DFT results

LC-ωPBE-D3(BJ)/SMD//B3LYP-D4 gives the reaction of the F⁻ anion with GaCl2(H2O)–OGa(OH)2(H2O) (model compound for Ga2O3) that cleaves the Ga–O linkage in water (3 further explicit waters, etchant at 1 mol/L, a path on which the metal first binds the new group) (remark: this method missed its lab check; includes the metal's uptake of water; the metal may hold too few waters; forms with a further bridge, which can be much lower, were left out) a relative Gibbs energy of the pre-reactive complex (25 °C, separated reactants as zero) of 3.6 kJ mol⁻¹, a Gibbs free energy change at 25 °C from the separated reactants to transition state 1 (Ga-F bond-forming step) of 22.7 kJ mol⁻¹, a ΔG of the intermediate vs. separated reactants (bond intact, new ligand other than H2O on the metal, 25 °C) of -9.5 kJ mol⁻¹, a Gibbs free energy change ΔG on going from the separated reactants to the second TS (Ga–O scission) at 25 °C of 21.0 kJ mol⁻¹ and a free energy of the product complex with respect to the isolated reactants at 25 °C of 1.7 kJ mol⁻¹.
ωB97M-V/C-PCM//B3LYP-D4 predicts that the H3PO4-mediated scission of the Si–O bond of Si(CH2CH2CF3)(OH)2-OSiH3, a cluster model of a low-κ film or a silane monolayer, in water (3 further explicit waters, etchant at 1 mol/L, associative path) (remark: this method missed its lab check) has a relative Gibbs energy of the pre-reactive complex (25 °C, separated reactants as zero) of 16.5 kJ mol⁻¹, a Gibbs activation energy ΔG‡ of TS1 measured from the separate reactants (2 H transfers with formation of the Si-O bond, 25 °C) of 79.3 kJ mol⁻¹, a ΔG(INT) vs. separated reactants (adduct, 25 °C) of 64.8 kJ mol⁻¹ and a free energy of the product complex with respect to the isolated reactants at 25 °C of 23.6 kJ mol⁻¹.
rev-vdW-DF2 gives the reaction RhH(PF3)4(g) + 1/2 O3(g) → Rh(s) + 4 PF3(g) + 1/2 O2(g) + 1/2 H2O(g) (remark: this method missed its lab check, putting depositions too far uphill) an electronic energy change of the reaction, ΔE of 0.02 eV, a reaction free energy at 200 °C with each gas at 1 bar of -2.76 eV, a reaction free energy at 300 °C with each gas at 1 bar of -3.30 eV and a reaction free energy at 400 °C with each gas at 1 bar of -3.82 eV.
HSE06 on r2SCAN geometries predicts that an O atom (bonded to 1 In and 2 Ga; 2.98 Å from the defect) at an O vacancy holding two H (charge 0; as two H on metals; the missing O was bonded to 2 In and 1 Ga; nearest metals Ga at 1.9 Å, Ga at 2.7 Å, In at 2.9 Å, Ga at 3.2 Å and In at 3.3 Å) in a-InGaO (In:Ga = 1:2) (remark: such values missed their lab check; a learned potential made the glass) has a ¹⁷O quadrupolar coupling constant C_Q of 4.25 MHz.
LAK on r2SCAN geometries predicts that an O atom (bonded to 2 In and 1 Ga; 2.53 Å from the defect) at an O vacancy holding one H (charge +1; as H on metal; the missing O was bonded to 1 In, 2 Ga and 1 Zn; nearest metals Ga at 1.8 Å, Zn at 1.8 Å, In at 2.2 Å, Ga at 2.9 Å and In at 3.7 Å) in amorphous 2:1:1 indium-gallium-zinc oxide (remark: such values missed their lab check; a learned potential made the glass; the sign means little, as η is near 1) has a ¹⁷O quadrupolar coupling constant C_Q of -4.36 MHz.
r2SCAN-D4/SMD//B3LYP-D4 gives silicon nitride Si-N scission by HF2⁻ with NH4⁺ (aqueous, cluster model Si(NH2)2(OH)-N(SiH3)2) (3 further explicit waters, etchant at 1 mol/L, its parts already together, associative path) (remark: this method missed its lab check; the change with temperature is unreliable; probably overstates the barrier, as another protonated group would leave first; another path, with a much lower barrier, may be taken instead; ωB97M-V's Si-N barriers are far below those from measured etch rates) a log₁₀(k_TST/s⁻¹) per bond (80 °C, [preassociated etchant] = 1 M) of 2.2.
DFT-r2SCAN predicts that molybdenum on the aluminum site in α-alumina (net spin 2 μB at charge +1 and 3 μB at charge 0) (remark: such values missed their lab check) has an energy released on relaxing charge state +1 from the equilibrium geometry of charge state 0 to its own of 1.05 eV, a S (q = +1, from the q = 0 geometry) of 11, an accepting-mode phonon energy ħΩ for charge state +1, along the +1/0 configuration coordinate of 85 meV, an energy released on relaxing charge state 0 from the equilibrium geometry of charge state +1 to its own of 1.08 eV, a S (q = 0, from the q = +1 geometry) of 12 and an accepting-mode phonon energy ħΩ for charge state 0, along the +1/0 configuration coordinate of 84 meV.
DFT-r2SCAN predicts that Sc on Si's site next to interstitial F in 4H-SiC (space group P63mc) (in its lowest form at each charge) (remark: not checked against measurements) has a relaxation volume for q = +1, EF at the VBM of 18.9 Å^3, a relaxation volume in charge state +1 with the Fermi level at the conduction band minimum of 19.3 Å^3, a linear strain dependence of the formation energy under in-plane biaxial tension on (001), defect charge +1, Fermi level pinned at the valence band edge of -437 meV/%, a dE_f/dε for uniaxial stress ∥ [100] (ε > 0 in tension, q = +1, EF = E_VBM, min. over orientations) of -179 meV/% and a maximum strain derivative of the defect formation energy over orientations, uniaxial tension along [100], charge state +1, Fermi level at the VBM of -165 meV/%.
r2SCAN+rVV10 predicts that the reaction N2H4 → NHNH2* + H* (dissociative adsorption) on bare Ge(100), with buckled dimers (p(2×2)) (1.28 nm² cell) has a formed H-Ge bond length in the final state (FS) of 1.54 Å and a formed N-Ge bond length in the final state (FS) of 1.87 Å.
DFT-r2SCAN gives an O atom (bonded to 1 Ga and 2 Zn; 3.18 Å from the defect) at an O vacancy with one H 2.2 Å away (charge -1; as H on metal; the missing O was bonded to 2 In and 1 Zn; the metals nearest to the vacant site are In at 1.6 Å, Zn at 1.7 Å, In at 2.4 Å, Ga at 3.3 Å and In at 3.5 Å) in amorphous 3:1:1 indium-gallium-zinc oxide (remark: not checked against measurements; a learned potential made the glass; it may ionize in a larger cell; metals trap two of the electrons, and in HSE06 such forms are almost never as stable as charge +1; without the cell's charged background, about 0.2 eV higher per unit of positive charge; with the core hole its sign may differ) an O 1s binding energy shift without final-state effects, relative to the O average in the defect-free film of -0.24 eV and an initial-state ΔBE(O 1s) vs. the same atom without the defect of -0.13 eV.
harmonic transition-state theory on RPBE//rev-vdW-DF2 predicts that Mo–C6H6 bond cleavage in adsorbed Mo(C6H6), giving Mo* + C6H6*, on Mo(321) has a common logarithm of the rate constant of the back reaction in s⁻¹ per site, at 300 °C and unit coverages of 10.1.
r2SCAN+rVV10//rev-vdW-DF2 gives NH3 adsorbed on Ir(111) precovered with 2.5 Me-amd per nm² (1.61 nm² cell, Me-amd: N,N'-dimethylacetamidinate) (remark: the same calculation in rev-vdW-DF2 missed its lab check on clean surfaces) a surface binding energy of the adsorbate, Eb (negative if bound) of -0.95 eV.
RPBE//rev-vdW-DF2 gives the reaction WO(C2H5)F3* + H* → WOF3* + C2H6* on W(110) (remark: this method puts whole depositions too far uphill) a surface reaction energy ΔE, each adsorbate in its own cell of -0.77 eV.
r2SCAN+rVV10 predicts that the reaction O-SnMe3* + H2O → O-SnMe2(OH)* + CH4 (co-reactant's ligand exchange; following O-H* + SnMe4 → O-SnMe3* + CH4; the grafted Sn is bonded to one O of the surface) on OH-terminated β-Ga2O3(010) with 5.8 terminal OH/nm² plus 5.8 bridging OH/nm² (1.37 nm² cell) (remark: this method missed its lab check on barriers) has an activation barrier relative to the adsorbed state of 1.37 eV, a transition-state energy relative to the separated reactants of 0.35 eV and an Eb,rev referenced to the adsorbed products of 1.63 eV.
r2SCAN+rVV10 predicts that one H2O molecule in amorphous Si4O5N2 (at one cell's bottleneck, in a ring of 7 Si, 3 N and 4 O atoms, centred 2.07 Å from the nearest atom of the undisturbed glass, closest contact H to O 1.73 Å, at the transition state) (remark: a learned potential made the glass; for the intact gas, which may also react with the glass; a lower path may be missing) has a rigid-host harmonic ω_max of the guest of 3670 1/cm, a 2nd highest harmonic frequency of the guest (host atoms fixed) of 3590 1/cm, a harmonic vibrational frequency of the guest's 3rd highest mode with the glass atoms frozen of 1670 1/cm, a 4th highest harmonic vibrational wavenumber of the guest in the rigid glass of 730 1/cm, a 5th highest harmonic vibrational wavenumber of the guest in the rigid glass of 660 1/cm and a 6th highest harmonic vibrational wavenumber of the guest in the rigid glass of 430 1/cm.
HSE06 on r2SCAN geometries predicts that a Zn atom (bonded to 4 O; 3.89 Å from the defect) at an O vacancy holding one H (charge +1; as H on metal; the missing O was bonded to 2 Ga and 1 Zn; nearest metals Ga at 1.6 Å, Zn at 2.4 Å, Ga at 2.4 Å, Ga at 3.1 Å and Ga at 3.1 Å) in amorphous Ga-Zn oxide (Ga:Zn = 2:1) (remark: such values missed their lab check; a learned potential made the glass) has a C_Q(⁶⁷Zn) of 26.3 MHz.